Computed values

At the harmonic transition-state theory on optB88-vdW//rev-vdW-DF2 level, the conversion of adsorbed 1,3-cyclohexadiene into cyclo[CH₂CHCHCHCHCH]* and H* on Mo(110) precovered with 2.7 CH₂CHCH₂/nm² (1.12 nm² cell, chd: 1,3-cyclohexadiene) (remark: the same calculation in rev-vdW-DF2 missed its lab check on clean surfaces' barriers; the layer rearranges into a higher form than its reference, and a lower one may exist; any barrier to entering the layer is left out; may be too fast, as any rise to the separated fragments isn't counted) shows a log10(reaction probability per collision from the gas) at 300 °C, site blocking by the layer ignored of 0.0.
At the harmonic transition-state theory on RPBE//rev-vdW-DF2 level, the reaction Ru(Me-amd)2(CO)2* → Ru(Me-amd)2(CO)* + CO* on Ru(10-15) precovered with 5.9 Si per nm² (1.69 nm² cell, Me-amd: N,N'-dimethylacetamidinate) (remark: no saddle, as the path falls straight to the products; may be too fast, as any rise to the separated fragments isn't counted) shows a log10 of the reactive sticking coefficient at 300 °C of -13.4.